First-principles data

| formula | method | interfacial spacing d [Å] |
|---|---|---|
| Pb(111) bonded to YVO₄(100) | r2SCAN+rVV10 | 2.57 |
| Ta(110) on CaTiO3(100) (orthorhombic perovskite structure) | r2SCAN+rVV10 | 1.30 |
| TiAl(101) bonded to corundum-structured Al₂O₃(011̄2) | r2SCAN+rVV10 | 1.82 |
| Re(0001) bonded to LaAlO₃(101̄0) | r2SCAN+rVV10 | 1.62 |
| Ru(0001) bonded to MgF₂(100) | r2SCAN+rVV10 | 2.37 |
| TiAl(101) on HfO2(−111) (baddeleyite structure) | r2SCAN+rVV10 | 1.23 |
| Ni(111) bonded to La₂SiO₅(1̄01) | r2SCAN+rVV10 | 1.65 |
| Pb(001) on Ta2O5(100) (B-type pentoxide structure) | r2SCAN+rVV10 | 2.70 |